InSb (indium antimonide) in F-43m, No. 216, (111) cleavage, cleavage between adjacent In and Sb planes spaced 2.84 Å apart / r2SCAN+rVV10 on r2SCAN geometries (remark: not checked against measurements) / critical stress σ_c for rigid cleavage, estimated at the r²SCAN peak-stress opening: 10.2 GPa
IrAl in Pm-3m, Co migration by the vacancy mechanism, on Al's site, paired with a vacancy of Al / r2SCAN (remark: not checked against measurements; the ideal crystal is unstable in this method) / vacancy–solute binding energy, positive for attraction: -0.18 eV
Si2ON2 (disilicon dinitride oxide) in Cmc2_1, No. 36, W atom occupying a Si lattice site / DD-RSH-CAM (remark: a further charge may be stable; the carriers may be the host's own; a charge may not be stable) / lowest stable charge state: -4 e
SiCl3* → SiCl2* + Cl* on δ-Ni2Si(100) (b < a < c), Ni-terminated, 13.4 Si nm⁻² precoverage, cell cross-section 1.05 nm^2 / RPBE//rev-vdW-DF2 (remark: the barrier may be too high, as the path starts above the reactants' lowest state; the saddle has no imaginary mode on a rigid slab; the surface itself rearranges) / ΔE_TS relative to the clean surface (gas-phase reference for both): 0.74 eV